Compound & Symmetry & Case & Theory & Remark & Result \\
\hline
wurtzite gallium nitride & - & As_N-Ga_i pair, charge state +1 & DFT-r2SCAN & such values missed their lab check, which had only other elements & initial-state Ga 2p binding-energy shift from the perfect crystal (mean over 2 atoms 3.7 Å from the defect's centre) 0.33 eV \\
beta-gallium(III) oxide & - & C_O-Cl_O pair, net charge +1, at the O lattice position having 3 Ga atoms 1.84 to 1.94 Å away & DFT-r2SCAN & such values missed their lab check, which had only other elements & initial-state Ga 2p binding-energy shift from the perfect crystal (one atom 1.4 Å from the defect's centre) 0.50 eV; initial-state Ga 2p binding-energy shift from the perfect crystal (one atom 2.3 Å from the defect's centre) 0.08 eV; initial-state Ga 2p binding-energy shift from the perfect crystal (one atom 2.6 Å from the defect's centre) 0.60 eV; initial-state Ga 2p binding-energy shift from the perfect crystal (one atom 3.0 Å from the defect's centre) 1.12 eV; initial-state Ga 2p binding-energy shift from the perfect crystal (one atom 3.2 Å from the defect's centre) 0.03 eV; initial-state Ga 2p binding-energy shift from the perfect crystal (one atom 3.4 Å from the defect's centre) 0.76 eV \\
InGaZnO4 & P2/m & Hf on Ga's site, Ga and Zn ordered in rows, charge +1 & DFT-r2SCAN & such values missed their lab check, which had only other elements & initial-state Ga 2p binding-energy shift from the perfect crystal (one atom 3.2 Å from the defect's centre) 0.55 eV; initial-state Zn 2p binding-energy shift from the perfect crystal (mean over 2 atoms 3.3 Å from the defect's centre) 0.53 eV; initial-state Ga 2p binding-energy shift from the perfect crystal (mean over 2 atoms 3.4 Å from the defect's centre) 0.35 eV; initial-state Zn 2p binding-energy shift from the perfect crystal (mean over 4 atoms 3.4 Å from the defect's centre) 0.39 eV; initial-state In 3d binding-energy shift from the perfect crystal (one atom 3.7 Å from the defect's centre) 0.32 eV \\
zinc-blende gallium arsenide & #216 & Cu_i, charge state +1 & DFT-r2SCAN & such values missed their lab check, which had only other elements; one k-point can split like atoms by about 0.3 eV & initial-state Ga 2p binding-energy shift from the perfect crystal (mean over 6 atoms 2.9 Å from the defect's centre) 0.33 eV \\